SG4 gives Rb3CuI2 (Immm, #71) (+1.5% biaxial strain in the (001) plane) an energy relative to the unstrained cell of 0.941 meV/atom and a mean in-plane stress, positive in tension of 0.218 GPa.

PET-OMat-S (machine-learned potential) gives ZnPbAs2 (R3m, #160) a volume of 27.6 Å³ per atom.

vdW-DF-C09 predicts that CdZn2STe2 (I-4m2, #119) (-1.5% uniaxial strain along [001]) (remark: without LO-TO splitting) has a highest zone-center phonon frequency of 269 cm⁻¹.

PET-MAD-S 1.6 (machine-learned potential) gives NiGe (P4/nmm, #129) (-4.5% biaxial strain in the (110) plane, other dimensions held) a lowest optical phonon at the zone centre (negative if imaginary) of 112.7 cm⁻¹.